hydroxylated monoclinic ZrO₂(1̄11), with 4.5 bridging OH per nm², reaction O-H* + AlCl3 → O-AlCl2* + HCl (first ligand exchange), lateral cell size 1.33 nm²; rev-vdW-DF2//r2SCAN+rVV10 (remark: not checked against measurements; includes a rearrangement of the surface); reactant Ead (negative for exothermic adsorption) -3.32 eV
HfF4(100), ligand transfer F* + AlH(CH3)2 → H* + AlF(CH3)2, which hands H to a top Hf atom (originally bonded to 6 F), 1.52 nm² cell; ωB97M-V//r2SCAN+rVV10 (remark: not checked against measurements); binding energy of the reactant on the surface before reaction (negative if bound) -1.83 eV; energy of the separated products relative to the separated reactants 0.38 eV; reaction energy before product desorption, relative to the separated reactants -1.68 eV; energy to desorb the gaseous product 2.06 eV
hydroxylated α-Al2O3(0001), with 15.3 bridging OH per nm², reaction O-GaMe2* + H2O → O-GaMe(OH)* + CH4 (co-reactant's ligand exchange; following O-H* + GaMe3 → O-GaMe2* + CH4; the grafted Ga is bonded to one O and one OH of the surface), 1.37 nm² cell; HSE06-D3(BJ)//r2SCAN+rVV10 (remark: not checked against measurements; includes a rearrangement of the surface); reactant Ead (negative for exothermic adsorption) -0.66 eV
β-Si₃N₄(0001) with F and NH coverages of 6.0 and 6.0 nm⁻², etch step (*N)2(*NH)SiF + FNO(g) → (*N)2SiF2 + *NH(NO) (FNO breaking the Si-N back bond (to *NH)), 1.50 nm² slab model; rev-vdW-DF2//r2SCAN+rVV10 (remark: not checked against measurements); initial-state adsorption energy Ead (negative for binding) -0.30 eV; reaction energy from separated reactants to product 0.87 eV
bare WZ ZnO (101̄0) surface, etch step Cl2(g) → Cl (on 1 O and 1 Zn) + Cl (on 2 Zn), with the surface's Zn-O formed, and Zn-O parted (Cl2 breaking its Cl-Cl bond), 1.34 nm² slab model; rev-vdW-DF2//r2SCAN+rVV10 (remark: not checked against measurements); initial-state adsorption energy Ead (negative for binding) -0.79 eV; reaction energy from separated reactants to product -1.12 eV
α-cristobalite SiO₂(101) with single silanols (one OH per surface Si) at 4.9 per nm², reaction O-Ni(dmap)* + H2O → O-Ni(OH)* + Hdmap (co-reactant's ligand exchange; following O-H* + Ni(dmap)2 → O-Ni(dmap)* + Hdmap; the grafted Ni is bonded to one O of the surface; dmap = 1-dimethylamino-2-propoxo), lateral cell area of 1.63 nm²; rev-vdW-DF2//r2SCAN+rVV10 (remark: not checked against measurements; its electronic state is in doubt; the reference surface isn't in its lowest form; the reference surface relaxed to a lower form); pre-reaction adsorption energy, negative when bound -0.58 eV; reaction energy with both reactants and products at infinite separation 1.19 eV; reaction energy ΔE, separated reactants → adsorbed products (before desorption) -0.07 eV
otherwise clean GaP(110), reaction PH3(g) + CH3* → PH2* + CH4(g) (exchange with a surface group; the molecule's H atom bonds to the surface group's C atom, and the rest of the molecule stays on the surface) at a surface Ga atom, a neighbouring P bears H, 1.25 nm² cell; HSE06-D3(BJ)//r2SCAN+rVV10 (remark: not checked against measurements); reactant Ead (negative for exothermic adsorption) -1.08 eV; E_rxn (non-interacting reactants to non-interacting products) -0.76 eV; ΔE (separated reactants → adsorbed products, before desorption) -1.04 eV; energy of desorption of the volatile reaction product 0.28 eV
Si(110) with one F on each top Si atom, etch step (*Si)SiF3 + Cl(g) → *Si• + SiClF3(g) (Cl• breaking the last Si-Si back bond; once the site has reacted with 2 F2), A = 1.25 nm² per surface cell; r2SCAN+rVV10 (remark: not checked against measurements; without the halogen atom's spin-orbit coupling); binding energy of the reactant on the surface before reaction (negative if bound) -0.14 eV; energy of the separated products relative to the separated reactants -3.28 eV; reaction energy before product desorption, relative to the separated reactants -3.65 eV
2×1-reconstructed clean Ge(001), reaction H2O(g) → OH* + H* (dissociative adsorption; OH goes to the Sn atom and H to the Ge atom) at neighbouring atoms of two dimers in one row (bare Ge and bare Sn), lateral cell area of 2.56 nm²; HSE06-D3(BJ)//r2SCAN+rVV10 (remark: not checked against measurements); pre-reaction adsorption energy, negative when bound -0.60 eV; reaction energy relative to the separated reactants -0.55 eV
Cl/Ge(001)-(2×1), Cl-covered everywhere but the reaction site, reaction Si3H8(g) → Si2H5* + SiH3* (dissociative adsorption) at the two atoms of one dimer (bare Ge and bare Ge), lateral cell area of 2.56 nm²; HSE06-D3(BJ)//r2SCAN+rVV10 with a ωB97M-V cluster correction (remark: not checked against measurements); pre-reaction adsorption energy, negative when bound -1.16 eV
pristine Au(111) surface, reaction N2H4 → NHNH2* + H* (dissociative adsorption), lateral cell area of 1.16 nm²; r2SCAN+rVV10 (remark: not checked against measurements); pre-reaction adsorption energy, negative when bound -0.87 eV; reaction energy relative to the separated reactants 0.53 eV; reaction energy at the most stable site found, from separated reactants to product 0.28 eV
bare GaAs(110) facet, reaction SiH3(NiPr2) → SiH3* + NiPr2* (dissociative adsorption), lateral cell area of 1.35 nm²; ωB97M-V//r2SCAN+rVV10 (remark: not checked against measurements); pre-reaction adsorption energy, negative when bound -0.86 eV; reaction energy relative to the separated reactants -0.47 eV; reaction energy at the most stable site found, from separated reactants to product -0.54 eV